Computed values

Formula  Case  Theory  Remark  Result
dissociation step *CHCHC → *CHC + *CH on the (10-15) facet of Ru  -  harmonic transition-state theory on r²SCAN+rVV10//rev-vdW-DF2  the same calculation in rev-vdW-DF2 missed its lab check on barriers  log10(k_f/s⁻¹) at 200 °C -0.6; log10(k_f/s⁻¹) at 300 °C 1.8; log10(k_f/s⁻¹) at 400 °C 3.5; log10 of the site-normalized backward rate constant in s⁻¹ at unit coverages, 300 °C -3.4
reaction Mo((CH3)3CN)2(N(CH3)2)2* → Mo(CH3C(CH2)(CH3)N)((CH3)3CN)(N(CH3)2)2* + H* on Mo(110) precovered with 2.3 (CH3)3CN per nm²  supercell area of 1.75 nm²  harmonic transition-state theory on rev-vdW-DF2  this method missed its lab check on clean surfaces' barriers; may be too fast, as any rise to the separated fragments isn't counted  log10(k_f/s⁻¹) at 200 °C 8.6; log10(k_f/s⁻¹) at 300 °C 9.3; log10(k_f/s⁻¹) at 400 °C 9.9; base-10 logarithm of the reaction probability per incident gas molecule at 300 °C, if not blocked by the layer -0.8
reaction Pt(CH3)2(cod)* + H* → Pt(CH3)(cod)* + CH4* on Si-terminated PtSi(011) (axes b < a < c)  cod: 1,5-cyclooctadiene  harmonic transition-state theory on RPBE//rev-vdW-DF2  -  log10 of the forward reaction rate per site in s⁻¹ at unit coverages and 200 °C 2.2; log10 of the forward reaction rate per site in s⁻¹ at unit coverages and 300 °C 4.0; log10 of the forward reaction rate per site in s⁻¹ at unit coverages and 400 °C 5.3; log10 of the site-normalized backward rate constant in s⁻¹ at unit coverages, 300 °C -4.1
Si2H6* → 2 SiH3* on Cl-precovered Rh(111) (6.0 Cl/nm²)  supercell area of 1.01 nm²  harmonic transition-state theory on optB88-vdW//rev-vdW-DF2  the same calculation in rev-vdW-DF2 missed its lab check on clean surfaces' barriers; it may split as it lands; the path may rise further; only an estimate, as no saddle converged; further bonds break past the saddle  log10(k_f/s⁻¹) at 200 °C 11.9; log10(k_f/s⁻¹) at 300 °C 11.9; log10(k_f/s⁻¹) at 400 °C 12.0